{"formula": "AuBiOTe", "sg": "P4/nmm, no. 129", "xc": "r²SCAN", "elastic constant (C11) [GPa]": 139, "elastic constant (C12) [GPa]": 62.8, "elastic constant (C13) [GPa]": 52.8, "elastic constant (C33) [GPa]": 103, "elastic constant (C44) [GPa]": 27.7, "elastic constant (C66) [GPa]": 43.4}
{"formula": "ZrP2S6", "sg": "P42/m", "xc": "r²SCAN", "elastic constant (C11) [GPa]": 45.5, "elastic constant (C12) [GPa]": 2.1, "elastic constant (C13) [GPa]": 15.0, "elastic constant (C33) [GPa]": 95.6, "elastic constant (C44) [GPa]": 14.3, "elastic constant (C66) [GPa]": 5.4}
{"formula": "BiAgTi4", "sg": "Cmmm, no. 65", "xc": "r²SCAN", "elastic constant (C11) [GPa]": 174, "elastic constant (C12) [GPa]": 74.2, "elastic constant (C13) [GPa]": 54.1, "elastic constant (C22) [GPa]": 125, "elastic constant (C23) [GPa]": 100, "elastic constant (C33) [GPa]": 195}
{"formula": "AuTi2C MAX phase", "xc": "r²SCAN", "elastic constant (C11) [GPa]": 268, "elastic constant (C12) [GPa]": 142, "elastic constant (C13) [GPa]": 100, "elastic constant (C33) [GPa]": 326, "elastic constant (C44) [GPa]": 55.4}
{"formula": "TiMn2Ge", "sg": "Fm-3m, no. 225", "xc": "r²SCAN", "elastic constant (C11) [GPa]": 128, "elastic constant (C12) [GPa]": 78.5, "elastic constant (C44) [GPa]": 87.8}
{"formula": "CuYCaTe3", "sg": "P21/m, no. 11", "xc": "r²SCAN+rVV10", "elastic constant (C11) [GPa]": 55.1, "elastic constant (C12) [GPa]": 24.7, "elastic constant (C13) [GPa]": 39.1, "elastic constant (C22) [GPa]": 98.2, "elastic constant (C23) [GPa]": 25.6, "elastic constant (C33) [GPa]": 51.6}
{"formula": "PtPd2Se6", "sg": "C2/m, no. 12", "xc": "r²SCAN+rVV10", "elastic constant (C11) [GPa]": 28.3, "elastic constant (C12) [GPa]": 15.2, "elastic constant (C13) [GPa]": 18.5, "elastic constant (C22) [GPa]": 124, "elastic constant (C23) [GPa]": 44.7, "elastic constant (C33) [GPa]": 116}
{"formula": "monoclinic Nb6C5", "xc": "r²SCAN", "elastic constant (C11) [GPa]": 452, "elastic constant (C12) [GPa]": 136, "elastic constant (C13) [GPa]": 143, "elastic constant (C22) [GPa]": 459, "elastic constant (C23) [GPa]": 154, "elastic constant (C33) [GPa]": 461}
{"formula": "V11Rh", "sg": "Immm", "xc": "r²SCAN", "elastic constant (C11) [GPa]": 280, "elastic constant (C12) [GPa]": 139, "elastic constant (C13) [GPa]": 205, "elastic constant (C22) [GPa]": 326, "elastic constant (C23) [GPa]": 148, "elastic constant (C33) [GPa]": 265}
{"formula": "MnSrF6", "sg": "P-31c, no. 163", "xc": "r²SCAN+U", "elastic constant (C11) [GPa]": 29.2, "elastic constant (C12) [GPa]": 8.6, "elastic constant (C13) [GPa]": 11.3, "elastic constant (C33) [GPa]": 44.3, "elastic constant (C44) [GPa]": 13.3, "elastic constant (C15) [GPa]": -11.7}
{"formula": "Ta5MgC6", "sg": "C2/m, no. 12", "xc": "r²SCAN", "elastic constant (C44) [GPa]": 239, "elastic constant (C55) [GPa]": 237, "elastic constant (C66) [GPa]": 223, "elastic constant (C15) [GPa]": -27.7, "elastic constant (C25) [GPa]": 32.4, "elastic constant (C35) [GPa]": -1.5}
{"formula": "La3Ba2Te6", "sg": "C2/m, no. 12", "xc": "r²SCAN+rVV10", "elastic constant (C11) [GPa]": 60.6, "elastic constant (C12) [GPa]": 17.8, "elastic constant (C13) [GPa]": 25.3, "elastic constant (C22) [GPa]": 60.3, "elastic constant (C23) [GPa]": 25.2, "elastic constant (C33) [GPa]": 50.5}
{"formula": "Bi2Rh", "sg": "P-1, no. 2", "xc": "r²SCAN+rVV10", "elastic constant (C45) [GPa]": -6.7, "elastic constant (C46) [GPa]": -7.6, "elastic constant (C56) [GPa]": 3.7}
{"formula": "RbC2N2I3", "sg": "Pmmn, no. 59", "xc": "r²SCAN+rVV10", "elastic constant (C44) [GPa]": 7.6, "elastic constant (C55) [GPa]": 1.6, "elastic constant (C66) [GPa]": 3.1}
{"formula": "rammelsbergite (NiAs2)", "sg": "Pnnm", "xc": "r²SCAN", "elastic constant (C44) [GPa]": 55.1, "elastic constant (C55) [GPa]": 91.8, "elastic constant (C66) [GPa]": 87.4}
{"formula": "Cr2Ge2O7", "sg": "C2/m", "xc": "r²SCAN+U", "elastic constant (C46) [GPa]": 14.9}
{"formula": "ZnNi6La12", "sg": "Im-3, no. 204", "xc": "r²SCAN", "elastic constant (C11) [GPa]": 60.9, "elastic constant (C12) [GPa]": 26.7, "elastic constant (C44) [GPa]": 11.1}
{"formula": "C5H6LiN3O3", "sg": "P21/c, no. 14", "xc": "r²SCAN+rVV10", "elastic constant (C44) [GPa]": 10.0, "elastic constant (C55) [GPa]": 22.9, "elastic constant (C66) [GPa]": 5.9, "elastic constant (C15) [GPa]": 20.0, "elastic constant (C25) [GPa]": -1.4, "elastic constant (C35) [GPa]": 3.9}
{"formula": "SnBa2F8", "sg": "C2/m, no. 12", "xc": "r²SCAN", "elastic constant (C11) [GPa]": 98.7, "elastic constant (C12) [GPa]": 14.6, "elastic constant (C13) [GPa]": 50.1, "elastic constant (C22) [GPa]": 89.3, "elastic constant (C23) [GPa]": 22.3, "elastic constant (C33) [GPa]": 89.7}
{"formula": "AsS2", "sg": "P21, no. 4", "xc": "r²SCAN+rVV10", "elastic constant (C44) [GPa]": 11.8, "elastic constant (C55) [GPa]": 17.8, "elastic constant (C66) [GPa]": 7.1, "elastic constant (C15) [GPa]": -4.0, "elastic constant (C25) [GPa]": -1.1, "elastic constant (C35) [GPa]": 7.2}
{"formula": "PtNi5Co6", "sg": "Immm, no. 71", "xc": "r²SCAN", "elastic constant (C11) [GPa]": 272, "elastic constant (C12) [GPa]": 158, "elastic constant (C13) [GPa]": 242, "elastic constant (C22) [GPa]": 338, "elastic constant (C23) [GPa]": 162, "elastic constant (C33) [GPa]": 278}
{"formula": "Sc5TeSe5", "sg": "C2/m, no. 12", "xc": "r²SCAN", "elastic constant (C44) [GPa]": 30.9, "elastic constant (C55) [GPa]": 55.5, "elastic constant (C66) [GPa]": 32.1, "elastic constant (C15) [GPa]": -13.2, "elastic constant (C25) [GPa]": 1.3, "elastic constant (C35) [GPa]": 18.6}
{"formula": "SnGa6Zn", "sg": "P-1, no. 2", "xc": "r²SCAN", "elastic constant (C45) [GPa]": -1.5, "elastic constant (C46) [GPa]": -3.7, "elastic constant (C56) [GPa]": -3.8}
{"formula": "PdAgIO6", "sg": "P-31c, no. 163", "xc": "r²SCAN", "elastic constant (C11) [GPa]": 227, "elastic constant (C12) [GPa]": 118, "elastic constant (C13) [GPa]": 53.6, "elastic constant (C33) [GPa]": 76.6, "elastic constant (C44) [GPa]": 16.8, "elastic constant (C15) [GPa]": 1.8}